{"compound": "LiGaO2", "space_group": "Pna21", "system": "Mn substituting for Li, 1 in 8", "method": "mBJ", "remark": "doubtful: the moment doesn't fit the electron count, so bands are partly filled on this k-mesh", "net spin magnetisation per cell [μB]": 5.037, "max. atomic spin moment ms [μB]": 4.463}
{"compound": "hexagonal ScAl2N3", "space_group": "P63mc", "system": "scandium-site iron (FeSc), 1 in 6", "method": "DFT-PBEsol", "net spin magnetisation per cell [μB]": 5, "max. atomic spin moment ms [μB]": 3.215}